Relaxed structures from a DFT study of interstitial H near the interface of SiO2 on relaxed Si0.75Ge0.25(001)

They can include metastable forms and reference structures, such as a clean host or a free molecule. Learned potentials proposed many of the starting structures, and made any amorphous part.

A periodic cell (Ge24H5O72Si112, charge -1), relaxed in r2SCAN:
213
Lattice="10.9898 0 0 0 10.9898 0 0.0872 0.6446 30.3031" pbc="T T T"
H 2.718 8.346 0.026
O 10.626 5.243 0.122
O 10.903 0.38 0.285
O 5.276 9.125 0.425
O 3.495 10.955 0.378
Ge 6.595 1.217 0.548
Ge 1.719 7.324 0.555
Si 4.689 4.709 0.704
Si 6.563 6.267 0.717
Si 0.943 1.539 0.831
Si 9.856 10.203 0.783
Si 9.495 4.367 0.896
Si 5.764 8.23 1.722
Si 2.722 0.406 1.8
Si 5.58 2.914 1.946
Si 2.875 5.702 1.888
Si 0.099 8.509 1.928
Si 8.197 0.216 2.049
Si 10.815 2.97 2.19
Si 8.197 5.67 2.257
Si 4.207 7.106 3.24
Si 1.528 9.835 3.244
Si 4.133 1.609 3.266
Si 1.441 4.341 3.258
Si 9.682 7.153 3.322
Si 6.935 9.667 3.26
Si 9.514 1.56 3.489
Si 6.922 4.163 3.473
Ge 5.493 0.105 4.586
Si 2.849 8.46 4.647
Ge 0.056 0.15 4.679
Si 2.786 2.974 4.657
Ge 0.049 5.693 4.661
Ge 5.5 5.655 4.696
Si 8.331 8.464 4.72
Si 8.261 2.913 4.894
Ge 6.843 1.476 6.113
Ge 1.432 1.593 6.084
Si 4.101 4.308 6.101
Si 9.676 4.332 6.12
Ge 1.447 7.098 6.064
Ge 6.934 7.076 6.085
Si 4.152 9.791 6.078
Si 9.67 9.794 6.127
Si 5.454 2.906 7.436
Si 2.805 0.172 7.455
Si 8.296 0.165 7.483
Si 0.04 2.959 7.471
Si 2.785 5.696 7.469
Si 8.331 5.723 7.456
Si 0.054 8.443 7.481
Si 5.517 8.447 7.453
H 8.144 3.068 7.739
Si 7.143 4.061 8.613
Si 4.127 1.568 8.831
Si 9.629 1.602 8.806
Si 1.434 4.296 8.815
Si 4.176 7.052 8.819
Si 9.652 7.086 8.833
Si 1.454 9.786 8.831
Si 6.927 9.778 8.811
Ge 5.604 5.561 10.043
Si 2.808 2.962 10.194
Ge 11.002 5.64 10.192
Si 2.829 8.424 10.185
Si 8.272 8.437 10.19
Ge 0.041 11.171 10.17
Ge 5.547 11.176 10.194
Si 8.345 2.916 10.267
Si 4.177 4.327 11.544
Ge 6.88 7.026 11.543
Si 9.635 9.785 11.548
Ge 1.449 1.597 11.606
Si 9.657 4.277 11.646
Ge 1.441 7.027 11.581
Si 4.178 9.782 11.579
Ge 6.948 1.583 11.652
Si 8.27 5.669 12.937
Si 10.973 8.397 12.883
Si 2.86 11.179 12.941
Si 0.065 2.966 13.022
Si 5.534 3.021 12.954
Si 2.799 5.601 12.972
Si 5.515 8.406 12.961
Si 8.335 11.139 12.98
Si 1.38 9.782 14.133
Si 4.252 1.601 14.293
Si 9.662 1.592 14.33
Si 4.084 7.045 14.3
Si 9.653 6.987 14.281
Si 6.971 9.725 14.287
Si 1.458 4.271 14.435
Si 6.875 4.407 14.353
Si 8.284 3.017 15.625
Si 2.647 8.417 15.556
Ge 0.082 11.138 15.634
Ge 5.68 11.167 15.647
Si 8.341 8.372 15.656
Si 2.831 2.825 15.755
Ge 0.064 5.724 15.802
Ge 5.467 5.813 15.789
Ge 3.751 10.143 16.701
Si 2.014 0.817 16.844
Si 10.123 9.339 16.848
Si 7.108 1.575 16.997
Si 0.882 7.698 16.961
Si 4.206 4.237 17.081
Si 6.889 7.246 17.143
Ge 9.742 4.142 17.17
H 10.745 3.081 17.643
O 8.349 0.964 17.921
O 7.514 6.122 18.14
O 3.273 5.063 18.206
O 6.313 8.397 18.189
H 3.939 9.741 18.154
Si 5.472 2.626 18.266
O 9.736 9.765 18.408
O 1.845 0.67 18.515
O 1.114 7.592 18.618
O 4.345 1.506 18.7
Si 8.73 5.415 18.93
Si 8.838 10.935 19.069
O 0.859 5.106 19.327
Si 2.899 1.504 19.42
O 2.224 2.952 19.414
Si 2.353 4.528 19.426
O 9.75 6.585 19.445
O 6.102 3.133 19.677
Si 0.362 6.61 19.659
Si 6.459 9.062 19.655
O 7.483 10.304 19.698
O 9.716 0.713 20.214
O 5.009 9.591 20.189
O 8.08 4.738 20.266
Si 6.626 4.208 20.74
O 5.532 5.395 20.84
O 6.986 7.986 20.767
O 3.141 1.057 20.945
O 2.957 4.918 20.867
O 3.794 7.379 20.879
O 0.751 6.932 21.191
Si 4.109 5.886 21.408
Si 4.192 8.858 21.389
Si 10.262 11.302 21.688
O 2.868 9.646 21.85
O 9.945 9.727 21.85
O 0.857 0.478 21.964
Si 2.442 11.194 22.116
O 6.769 3.451 22.153
Si 6.734 8.025 22.371
O 5.261 8.678 22.62
Si 0.437 6.649 22.745
O 9.454 1.136 22.817
O 6.857 6.529 22.945
O 4.051 5.852 23.019
O 10.929 5.155 23.128
O 10.121 7.497 23.136
O 7.828 8.915 23.141
Si 9.437 8.934 23.152
O 2.992 0.594 23.583
O 1.754 6.992 23.63
O 5 2.232 23.749
Si 6.354 3.091 23.666
Si 9.069 1.839 24.219
Si 3.103 6.328 24.244
O 7.502 2.158 24.282
O 9.917 3.183 24.364
Si 10.043 4.772 24.436
Si 7.044 5.871 24.412
O 6.208 4.483 24.489
O 9.899 9.59 24.517
Si 3.937 1.391 24.628
O 8.601 5.495 24.552
O 2.78 5.036 25.14
O 3.893 7.407 25.152
O 3.017 2.447 25.424
O 9.378 0.926 25.507
O 6.492 6.946 25.503
O 4.658 11.43 25.736
O 10.84 5.179 25.775
Si 10.072 10.501 25.799
O 0.674 10.672 26.011
Si 3.153 3.864 26.174
Si 5.126 7.52 26.205
O 5.227 9.061 26.692
O 4.607 4.052 26.851
Si 4.495 10.47 27.049
O 9.409 9.808 27.104
O 2.911 10.252 27.295
O 2.159 3.89 27.419
Si 10.576 5.13 27.363
Si 1.436 10.86 27.425
O 4.858 6.592 27.501
O 9.079 5.651 27.701
O 1.37 1.427 27.787
O 10.714 3.606 27.946
Si 5.141 5.067 27.992
O 0.669 6.147 28.027
O 6.712 4.712 28.101
Si 1.179 2.946 28.263
O 5.064 11.099 28.444
O 0.62 10.009 28.53
Si 10.051 9.524 28.562
Si 7.949 5.436 28.837
O 10.086 7.977 28.968
O 4.437 4.901 29.437
Si 0.315 6.971 29.387
O 7.373 6.817 29.5
H 7.38 2.39 29.608
O 9.231 10.329 29.69
O 1.548 3.026 29.823
O 8.559 4.482 30.011
Si 5.061 11.23 30.091

A periodic cell (Ge24H5O72Si112, charge -1), relaxed in r2SCAN:
213
Lattice="10.9898 0 0 0 10.9898 0 0.0872 0.6446 30.3031" pbc="T T T"
H 2.715 8.333 0.021
O 10.62 5.233 0.117
O 10.91 0.365 0.289
O 5.277 9.117 0.417
O 3.496 10.948 0.371
Ge 6.599 1.207 0.539
Ge 1.716 7.311 0.549
Si 4.682 4.702 0.705
Si 6.559 6.262 0.72
Si 0.947 1.529 0.83
Si 9.858 10.19 0.782
Si 9.491 4.353 0.889
Si 5.757 8.229 1.722
Si 2.728 0.394 1.797
Si 5.585 2.905 1.935
Si 2.865 5.692 1.89
Si 0.099 8.494 1.925
Si 8.197 0.205 2.045
Si 10.81 2.959 2.185
Si 8.195 5.653 2.252
Si 4.201 7.099 3.235
Si 1.528 9.823 3.236
Si 4.141 1.604 3.26
Si 1.429 4.329 3.261
Si 9.675 7.139 3.314
Si 6.93 9.668 3.266
Si 9.518 1.543 3.486
Si 6.914 4.155 3.471
Ge 5.495 0.114 4.607
Si 2.787 2.961 4.641
Si 2.845 8.45 4.642
Ge 0.066 0.142 4.675
Ge 0.032 5.683 4.67
Ge 5.499 5.655 4.69
Si 8.323 8.445 4.707
Si 8.264 2.903 4.883
Ge 6.86 1.486 6.143
Ge 1.439 1.594 6.076
Si 4.104 4.294 6.08
Si 9.665 4.306 6.133
Ge 6.954 7.046 6.088
Ge 1.442 7.085 6.064
Si 4.15 9.78 6.077
Si 9.671 9.771 6.097
Si 2.803 0.165 7.447
Si 5.529 8.435 7.436
Si 0.032 2.935 7.48
Si 5.45 2.918 7.453
Si 8.296 5.644 7.5
Si 2.777 5.666 7.462
Si 0.034 8.423 7.478
Si 8.302 11.105 7.473
Si 4.133 1.546 8.833
Si 9.686 1.49 8.784
Si 1.418 4.29 8.824
Si 6.838 4.293 8.774
Si 4.14 7.076 8.79
Si 9.642 7.054 8.835
Si 1.445 9.775 8.817
Si 6.906 9.774 8.816
H 9.411 4.072 8.926
Si 8.517 3.144 9.95
Ge 5.588 0.225 10.214
Si 2.799 2.946 10.178
Ge 0.036 5.662 10.215
Ge 5.473 5.661 10.166
Si 2.834 8.448 10.187
Si 8.273 8.435 10.171
Ge 0.047 11.126 10.203
Ge 7.081 1.712 11.513
Ge 1.442 1.594 11.609
Si 4.137 4.28 11.588
Si 9.674 4.295 11.644
Ge 1.457 7.049 11.587
Ge 6.904 7.051 11.574
Si 4.198 9.808 11.565
Si 9.613 9.771 11.567
Si 5.577 2.988 12.922
Si 8.276 5.651 12.949
Si 10.972 8.397 12.891
Si 2.864 11.179 12.938
Si 8.308 11.179 12.937
Si 0.046 2.961 13.023
Si 2.787 5.61 12.987
Si 5.508 8.425 12.967
Si 1.379 9.787 14.134
Si 4.265 1.607 14.276
Si 9.652 1.579 14.323
Si 6.863 4.398 14.349
Si 4.087 7.048 14.305
Si 9.651 6.987 14.285
Si 6.978 9.75 14.271
Si 1.445 4.269 14.435
Si 8.281 3.014 15.617
Si 2.644 8.419 15.556
Si 8.338 8.384 15.646
Ge 0.079 11.142 15.632
Ge 5.676 11.171 15.641
Si 2.835 2.825 15.741
Ge 0.059 5.723 15.807
Ge 5.471 5.814 15.788
Ge 3.749 10.146 16.696
Si 2.013 0.821 16.837
Si 10.121 9.341 16.845
Si 7.106 1.576 16.991
Si 0.879 7.699 16.961
Si 4.204 4.237 17.073
Si 6.891 7.253 17.136
Ge 9.735 4.139 17.167
H 10.738 3.079 17.642
O 8.345 0.961 17.916
O 7.518 6.132 18.134
H 3.937 9.747 18.15
O 3.274 5.061 18.202
O 6.312 8.401 18.183
Si 5.47 2.626 18.259
O 9.732 9.763 18.405
O 1.843 0.671 18.509
O 1.112 7.594 18.618
O 4.343 1.506 18.693
Si 8.728 5.416 18.925
Si 8.835 10.933 19.065
O 0.859 5.105 19.32
Si 2.898 1.504 19.414
O 2.222 2.951 19.409
Si 2.352 4.527 19.42
O 9.749 6.583 19.446
O 6.092 3.136 19.673
Si 0.361 6.608 19.656
Si 6.457 9.062 19.651
O 7.482 10.304 19.698
O 9.714 0.711 20.21
O 5.006 9.591 20.185
O 8.075 4.738 20.259
Si 6.621 4.209 20.735
O 5.529 5.398 20.841
O 6.982 7.984 20.762
O 3.139 1.056 20.94
O 2.955 4.916 20.863
O 3.789 7.379 20.875
O 0.752 6.925 21.19
Si 4.104 5.886 21.404
Si 4.189 8.858 21.384
Si 10.259 11.299 21.683
O 2.864 9.646 21.844
O 9.947 9.724 21.847
O 0.854 0.48 21.959
O 6.766 3.45 22.147
Si 2.438 11.194 22.109
Si 6.73 8.025 22.366
O 5.256 8.677 22.616
Si 0.43 6.643 22.742
O 9.448 1.131 22.812
O 6.855 6.531 22.944
O 4.043 5.852 23.016
O 10.924 5.148 23.126
O 10.11 7.489 23.125
O 7.825 8.918 23.135
Si 9.434 8.93 23.145
O 2.987 0.592 23.578
O 1.744 6.988 23.633
O 4.994 2.23 23.742
Si 6.349 3.089 23.659
Si 9.062 1.833 24.214
Si 3.095 6.325 24.242
O 7.495 2.156 24.277
O 9.914 3.174 24.363
Si 10.037 4.764 24.433
Si 7.039 5.867 24.408
O 6.201 4.481 24.483
O 8.596 5.486 24.549
O 9.901 9.577 24.514
Si 3.933 1.388 24.622
O 2.773 5.03 25.136
O 3.886 7.402 25.151
O 3.014 2.442 25.422
O 9.367 0.915 25.499
O 6.487 6.939 25.501
O 4.656 11.427 25.728
O 10.833 5.169 25.773
Si 10.067 10.493 25.794
O 0.668 10.671 26.007
Si 3.147 3.86 26.171
Si 5.121 7.516 26.202
O 5.223 9.057 26.686
O 4.599 4.052 26.849
Si 4.492 10.466 27.041
O 9.406 9.8 27.1
O 2.908 10.25 27.288
O 2.152 3.883 27.415
Si 10.569 5.122 27.36
Si 1.432 10.854 27.42
O 4.854 6.591 27.501
O 9.072 5.644 27.699
O 1.364 1.42 27.787
O 10.708 3.599 27.948
Si 5.133 5.066 27.99
O 0.664 6.139 28.022
O 6.703 4.707 28.101
Si 1.174 2.939 28.262
O 5.063 11.094 28.436
O 0.618 9.998 28.523
Si 10.049 9.516 28.557
Si 7.942 5.429 28.834
O 10.081 7.969 28.966
O 4.429 4.901 29.437
Si 0.309 6.961 29.382
O 7.367 6.809 29.502
H 7.389 2.374 29.598
O 9.232 10.322 29.687
O 1.546 3.018 29.822
O 8.553 4.471 30.004
Si 5.062 11.222 30.083

A periodic cell (Ge24H5O72Si112, net moment 1 μB), relaxed in r2SCAN:
213
Lattice="10.9898 0 0 0 10.9898 0 0.0872 0.6446 30.3031" pbc="T T T"
H 2.724 8.341 0.028
O 10.626 5.245 0.132
O 10.913 0.367 0.299
O 5.281 9.125 0.423
O 3.502 10.953 0.375
Ge 6.601 1.21 0.533
Ge 1.72 7.316 0.538
Si 4.682 4.705 0.701
Si 6.561 6.264 0.717
Si 0.949 1.534 0.827
Si 9.859 10.191 0.777
Si 9.495 4.36 0.891
Si 5.762 8.232 1.719
Si 2.732 0.4 1.793
Si 5.589 2.907 1.93
Si 2.865 5.698 1.885
Si 0.103 8.493 1.919
Si 8.198 0.209 2.04
Si 10.814 2.963 2.187
Si 8.195 5.659 2.256
Si 4.201 7.101 3.229
Si 1.531 9.823 3.229
Si 4.145 1.608 3.257
Si 1.433 4.334 3.262
Si 9.68 7.142 3.315
Si 6.935 9.671 3.262
Si 9.518 1.546 3.482
Si 6.918 4.156 3.467
Ge 5.497 0.114 4.598
Si 2.795 2.966 4.642
Si 2.849 8.454 4.637
Ge 0.064 0.137 4.664
Ge 0.038 5.688 4.674
Ge 5.495 5.652 4.679
Si 8.33 8.454 4.707
Si 8.266 2.904 4.882
Ge 6.86 1.485 6.132
Ge 1.444 1.584 6.057
Si 4.111 4.299 6.088
Si 9.666 4.308 6.136
Ge 1.449 7.092 6.061
Ge 6.941 7.055 6.065
Si 4.153 9.784 6.071
Si 9.677 9.778 6.105
Si 2.804 0.167 7.441
Si 5.53 8.436 7.431
Si 0.051 2.923 7.464
Si 5.467 2.916 7.453
Si 2.777 5.672 7.462
Si 8.28 5.671 7.478
Si 0.041 8.423 7.479
Si 8.3 11.119 7.471
Si 9.688 1.505 8.79
Si 4.127 1.558 8.822
Si 1.419 4.287 8.82
Si 6.859 4.297 8.779
Si 4.148 7.074 8.786
Si 9.639 7.053 8.831
Si 1.448 9.78 8.813
Si 6.92 9.767 8.806
H 9.298 3.959 9.068
Si 8.425 3.045 10.075
Si 2.801 2.951 10.182
Ge 11.014 5.649 10.211
Ge 5.491 5.671 10.171
Si 2.832 8.443 10.182
Si 8.279 8.436 10.176
Ge 0.06 11.14 10.207
Ge 5.557 11.182 10.179
Ge 1.451 1.602 11.617
Ge 6.977 1.617 11.589
Si 4.138 4.296 11.582
Ge 1.455 7.046 11.58
Ge 6.911 7.061 11.583
Si 4.188 9.796 11.577
Si 9.631 9.772 11.559
Si 9.668 4.289 11.662
Si 5.566 3.026 12.947
Si 10.982 8.398 12.893
Si 2.867 11.183 12.944
Si 0.061 2.966 13.035
Si 2.789 5.619 12.989
Si 8.279 5.666 12.96
Si 5.512 8.427 12.974
Si 8.347 11.171 12.958
Si 1.385 9.789 14.139
Si 4.272 1.6 14.284
Si 9.666 1.596 14.342
Si 9.664 6.992 14.293
Si 4.09 7.053 14.312
Si 6.979 9.754 14.276
Si 1.455 4.28 14.444
Si 6.878 4.414 14.37
Si 8.291 3.024 15.636
Si 2.65 8.425 15.563
Si 8.347 8.392 15.647
Ge 0.086 11.143 15.639
Si 2.849 2.834 15.743
Ge 5.687 11.177 15.651
Ge 0.067 5.727 15.82
Ge 5.471 5.822 15.799
Ge 3.759 10.151 16.7
Si 2.023 0.828 16.838
Si 10.126 9.346 16.855
Si 7.113 1.583 17.005
Si 0.886 7.706 16.972
Si 4.212 4.243 17.088
Si 6.896 7.264 17.142
Ge 9.747 4.144 17.188
H 10.752 3.078 17.643
O 8.356 0.962 17.912
O 7.534 6.134 18.119
O 3.268 5.071 18.195
O 6.319 8.408 18.185
H 3.954 9.756 18.152
Si 5.475 2.63 18.278
O 9.731 9.767 18.408
O 1.849 0.677 18.502
O 1.12 7.604 18.623
O 4.343 1.512 18.699
Si 8.733 5.43 18.938
Si 8.837 10.94 19.074
O 0.858 5.117 19.317
Si 2.895 1.512 19.42
O 2.22 2.96 19.392
Si 2.35 4.535 19.421
O 9.756 6.599 19.443
O 6.113 3.138 19.68
Si 0.367 6.62 19.667
Si 6.457 9.069 19.659
O 7.477 10.315 19.693
O 9.717 0.719 20.211
O 5.003 9.593 20.181
O 8.076 4.754 20.266
Si 6.626 4.216 20.749
O 5.527 5.398 20.837
O 6.987 7.992 20.765
O 3.129 1.066 20.943
O 2.958 4.918 20.859
O 3.791 7.381 20.874
O 0.759 6.934 21.196
Si 4.105 5.89 21.408
Si 4.187 8.861 21.386
Si 10.256 11.302 21.69
O 2.862 9.652 21.839
O 9.937 9.726 21.839
O 0.85 0.48 21.967
Si 2.435 11.197 22.116
O 6.773 3.458 22.157
Si 6.731 8.03 22.372
O 5.257 8.684 22.615
O 9.438 1.129 22.814
Si 0.436 6.653 22.751
O 6.851 6.532 22.943
O 4.043 5.853 23.017
O 10.932 5.156 23.127
O 10.114 7.497 23.128
O 7.826 8.919 23.142
Si 9.435 8.936 23.146
O 2.991 0.595 23.579
O 1.751 6.999 23.638
O 4.995 2.237 23.744
Si 6.351 3.094 23.67
Si 9.062 1.837 24.218
Si 3.1 6.33 24.247
O 7.495 2.16 24.289
O 9.915 3.178 24.351
Si 10.04 4.767 24.43
Si 7.043 5.872 24.409
O 6.203 4.487 24.49
O 8.6 5.492 24.545
O 9.91 9.594 24.506
Si 3.934 1.393 24.624
O 2.774 5.037 25.142
O 3.896 7.405 25.153
O 3.013 2.446 25.424
O 9.376 0.925 25.505
O 6.497 6.946 25.503
O 4.657 11.431 25.73
O 10.834 5.167 25.774
Si 10.074 10.501 25.792
O 0.675 10.675 26.012
Si 3.147 3.864 26.171
Si 5.13 7.521 26.203
O 5.231 9.062 26.69
O 4.6 4.053 26.852
Si 4.496 10.469 27.039
O 9.412 9.802 27.096
O 2.914 10.249 27.297
O 2.153 3.886 27.418
Si 10.57 5.118 27.359
Si 1.438 10.855 27.424
O 4.863 6.596 27.504
O 9.074 5.643 27.704
O 1.371 1.419 27.801
O 10.708 3.597 27.952
Si 5.135 5.069 27.988
O 0.662 6.136 28.027
O 6.703 4.704 28.113
Si 1.177 2.941 28.262
O 5.068 11.098 28.437
O 0.621 9.998 28.529
Si 10.052 9.518 28.552
Si 7.944 5.428 28.835
O 10.081 7.972 28.971
O 4.428 4.907 29.438
Si 0.307 6.963 29.38
O 7.373 6.81 29.507
H 7.398 2.386 29.602
O 9.234 10.324 29.686
O 1.546 3.026 29.825
O 8.556 4.476 30.013
Si 5.065 11.226 30.077

A periodic cell (Ge24H5O72Si112, net moment 1 μB), relaxed in r2SCAN:
213
Lattice="10.9898 0 0 0 10.9898 0 0.0872 0.6446 30.3031" pbc="T T T"
H 2.735 8.349 0.031
O 10.644 5.247 0.132
O 10.919 0.377 0.297
O 5.289 9.134 0.431
O 3.51 10.962 0.377
Ge 6.61 1.214 0.535
Ge 1.731 7.323 0.54
Si 4.692 4.712 0.7
Si 6.57 6.273 0.717
Si 0.957 1.543 0.827
Si 9.868 10.2 0.777
Si 9.506 4.372 0.892
Si 5.772 8.239 1.724
Si 2.741 0.41 1.795
Si 5.6 2.915 1.93
Si 2.877 5.704 1.884
Si 0.114 8.505 1.916
Si 8.206 0.213 2.043
Si 10.822 2.971 2.187
Si 8.208 5.675 2.256
Si 4.212 7.108 3.231
Si 1.542 9.832 3.229
Si 4.157 1.617 3.26
Si 1.445 4.34 3.258
Si 9.69 7.164 3.316
Si 6.946 9.675 3.272
Si 9.526 1.554 3.48
Si 6.93 4.165 3.463
Ge 5.511 0.124 4.605
Si 2.806 2.975 4.647
Si 2.862 8.464 4.636
Ge 0.068 0.142 4.661
Ge 0.055 5.706 4.657
Ge 5.507 5.656 4.679
Si 8.342 8.467 4.727
Si 8.274 2.912 4.879
Ge 6.879 1.494 6.144
Ge 1.448 1.583 6.051
Si 4.128 4.304 6.092
Si 9.681 4.329 6.106
Ge 1.463 7.098 6.056
Ge 6.949 7.054 6.074
Si 4.165 9.793 6.073
Si 9.688 9.802 6.125
Si 2.812 0.172 7.445
Si 0.075 2.968 7.427
Si 5.546 8.448 7.438
Si 8.326 0.17 7.505
Si 5.488 2.925 7.46
Si 2.8 5.688 7.459
Si 8.308 5.672 7.475
Si 0.053 8.426 7.469
Si 4.137 1.564 8.824
Si 1.437 4.301 8.803
Si 6.902 4.288 8.789
Si 4.17 7.078 8.792
Si 9.649 7.066 8.822
Si 1.466 9.76 8.807
Si 6.935 9.784 8.811
Si 9.75 1.638 8.877
H 10.415 2.585 10.051
Si 2.794 2.944 10.177
Si 8.262 2.97 10.192
Ge 10.999 5.635 10.183
Ge 5.511 5.663 10.168
Si 2.827 8.418 10.188
Si 8.277 8.432 10.176
Ge 0.081 11.103 10.207
Ge 5.536 11.161 10.188
Ge 1.454 1.583 11.615
Ge 6.94 1.577 11.618
Si 4.142 4.286 11.572
Si 9.621 4.279 11.607
Ge 1.434 7.02 11.578
Ge 6.906 7.065 11.587
Si 4.17 9.779 11.582
Si 9.625 9.761 11.562
Si 10.975 8.386 12.894
Si 5.547 3.009 12.96
Si 11.025 2.96 12.994
Si 2.783 5.602 12.98
Si 8.273 5.667 12.95
Si 5.501 8.419 12.977
Si 2.866 11.175 12.953
Si 8.334 11.15 12.969
Si 1.381 9.778 14.137
Si 4.258 1.593 14.301
Si 9.658 1.591 14.331
Si 4.079 7.04 14.307
Si 9.653 6.984 14.294
Si 6.969 9.739 14.287
Si 1.434 4.262 14.423
Si 6.873 4.408 14.361
Si 8.284 3.017 15.628
Si 2.644 8.414 15.563
Ge 0.078 11.134 15.631
Si 2.822 2.823 15.742
Si 8.338 8.378 15.653
Ge 5.681 11.169 15.662
Ge 0.061 5.717 15.811
Ge 5.463 5.81 15.793
Ge 3.749 10.14 16.704
Si 2.01 0.815 16.841
Si 10.118 9.339 16.851
Si 7.11 1.579 17.006
Si 0.878 7.696 16.968
Si 4.195 4.233 17.077
Si 6.885 7.251 17.143
Ge 9.743 4.135 17.178
H 10.747 3.069 17.635
O 8.357 0.967 17.914
O 7.522 6.12 18.119
O 3.263 5.068 18.19
O 6.311 8.396 18.186
H 3.937 9.739 18.156
Si 5.462 2.623 18.27
O 9.731 9.766 18.404
O 1.838 0.671 18.506
O 1.109 7.591 18.619
O 4.337 1.496 18.686
Si 8.727 5.415 18.93
Si 8.836 10.938 19.072
O 0.854 5.105 19.317
Si 2.894 1.503 19.417
O 2.227 2.954 19.39
Si 2.35 4.53 19.418
O 9.748 6.584 19.44
O 6.079 3.14 19.677
Si 0.359 6.606 19.664
Si 6.455 9.065 19.657
O 7.474 10.311 19.684
O 9.714 0.713 20.213
O 5.003 9.591 20.182
O 8.07 4.732 20.254
Si 6.614 4.212 20.742
O 5.529 5.406 20.835
O 6.989 7.992 20.765
O 3.134 1.06 20.94
O 2.959 4.917 20.855
O 3.785 7.383 20.873
O 0.751 6.923 21.193
Si 4.104 5.891 21.404
Si 4.187 8.86 21.386
Si 10.258 11.302 21.69
O 2.864 9.651 21.845
O 9.942 9.727 21.847
O 0.853 0.482 21.96
Si 2.436 11.197 22.115
O 6.762 3.454 22.15
Si 6.733 8.029 22.371
O 5.258 8.679 22.614
Si 0.431 6.645 22.748
O 9.447 1.136 22.815
O 6.858 6.532 22.942
O 4.043 5.854 23.014
O 10.925 5.149 23.127
O 10.11 7.491 23.125
O 7.827 8.92 23.142
Si 9.436 8.933 23.149
O 2.988 0.597 23.58
O 1.747 6.99 23.634
O 4.993 2.236 23.745
Si 6.348 3.094 23.665
Si 9.062 1.836 24.22
Si 3.099 6.328 24.243
O 7.496 2.163 24.281
O 9.918 3.175 24.372
Si 10.04 4.765 24.435
Si 7.042 5.871 24.408
O 6.2 4.488 24.485
O 9.913 9.58 24.514
Si 3.935 1.392 24.625
O 8.598 5.487 24.551
O 2.781 5.034 25.139
O 3.892 7.406 25.15
O 3.016 2.444 25.43
O 9.364 0.915 25.503
O 6.493 6.945 25.501
O 4.66 11.429 25.729
O 10.838 5.175 25.774
Si 10.071 10.497 25.794
O 0.671 10.682 26.014
Si 3.154 3.863 26.172
Si 5.127 7.521 26.2
O 5.227 9.06 26.69
O 4.607 4.051 26.855
Si 4.497 10.47 27.039
O 9.413 9.799 27.101
O 2.913 10.258 27.297
O 2.159 3.893 27.418
Si 10.577 5.129 27.359
Si 1.437 10.863 27.424
O 4.861 6.595 27.501
O 9.081 5.655 27.705
O 1.37 1.427 27.802
O 10.714 3.61 27.955
Si 5.14 5.071 27.988
O 0.669 6.149 28.024
O 6.71 4.713 28.113
Si 1.181 2.949 28.262
O 5.071 11.097 28.438
O 0.624 10.004 28.53
Si 10.056 9.523 28.557
Si 7.951 5.44 28.835
O 10.087 7.978 28.983
O 4.437 4.91 29.439
Si 0.318 6.971 29.38
O 7.378 6.821 29.506
H 7.414 2.39 29.608
O 9.239 10.332 29.689
O 1.555 3.034 29.825
O 8.564 4.491 30.016
Si 5.071 11.231 30.078
